Computed values

According to r2SCAN+rVV10, BiSbTe3 (R3m) has a lowest optical vibration at Γ of 42 cm⁻¹, a highest vibration at Γ, with the longitudinal shift of 166 cm⁻¹ and a mean frequency of the polar vibrations of 65 cm⁻¹.
According to r2SCAN+rVV10, lithium metaphosphate (LiPO3) (P6_4, #172) has a lowest optical vibration at Γ of 11 cm⁻¹ and a highest vibration at Γ, with the longitudinal shift of 1312 cm⁻¹.
At the r2SCAN+rVV10 level, KI2O5F (P2_1, #4) shows a lowest optical vibration at Γ of 49 cm⁻¹, a highest vibration at Γ, with the longitudinal shift of 875 cm⁻¹ and a mean frequency of the polar vibrations of 128 cm⁻¹.
According to r2SCAN+rVV10, CsZnScS3 (Cmcm) has a lowest optical vibration at Γ of 47 cm⁻¹ and a highest vibration at Γ, with the longitudinal shift of 367 cm⁻¹.
At the r2SCAN+rVV10 level, lead hexathiohypodiphosphate (Pb2P2S6) (P2_1/c, #14) shows a lowest optical vibration at Γ of 34 cm⁻¹, a highest vibration at Γ, with the longitudinal shift of 598 cm⁻¹ and a least principal static permittivity of 25.08.
At the r2SCAN+rVV10 level, BiGaSe3 (C2/m, #12) shows a lowest optical vibration at Γ of -31 cm⁻¹ and a highest vibration at Γ, with the longitudinal shift of 279 cm⁻¹.
According to r2SCAN+rVV10, β-B2O3 (Cmc21) has a lowest optical vibration at Γ of 297 cm⁻¹ and a highest vibration at Γ, with the longitudinal shift of 1537 cm⁻¹.
At the r2SCAN+rVV10 level, zirconium triselenide (ZrSe3) (P2_1/m, #11) shows a lowest optical vibration at Γ of 48 cm⁻¹ and a highest vibration at Γ, with the longitudinal shift of 306 cm⁻¹.
According to r2SCAN+rVV10, beryllium fluoride (BeF2) (P6_3mc, #186) has a lowest optical vibration at Γ of 49 cm⁻¹ and a highest vibration at Γ, with the longitudinal shift of 980 cm⁻¹.
At the r2SCAN+rVV10 level, Zr2AsPo2 (R-3m, #166) shows a lowest optical vibration at Γ of 56 cm⁻¹ and a highest vibration at Γ, without the longitudinal shift of 239 cm⁻¹.
At the r2SCAN+rVV10 level, Na2PtTe2 (Immm, #71) shows a lowest optical vibration at Γ of 21 cm⁻¹ and a highest vibration at Γ, with the longitudinal shift of 217 cm⁻¹.
At the r2SCAN+rVV10 level, Te7O12F4 (C2) shows a lowest optical vibration at Γ of 20 cm⁻¹, a highest vibration at Γ, with the longitudinal shift of 824 cm⁻¹ and a least principal static permittivity of 13.27.